- PtCoCu2Al4 in I4/mmm: PET-OMat-S (machine-learned potential) volume 13.3 Å³/atom
- InGa₃P₄ in Pm3̄m: GFN1-xTB (tight binding) volume 18.7 Å³/atom
- In2Al3Sb5 in Imm2: DFT-PBEsol volume 31.2 Å³/atom
- Co₂FeSi in Fm3̄m: DFT-PBEsol volume 10.7 Å³/atom